Calculated properties

Within evGW@r²SCAN, copper(I) tetracyanoborate (CuBC4N4) (P-43m) is found to have a calculated Eg (direct) of 6.465 eV.

Au3La3SbP2H3 (R3) was studied in revTPSS (remark: doubtful: the gap is so narrow that the bands may be inverted), where its effective mass of electrons equals 0.18 m₀.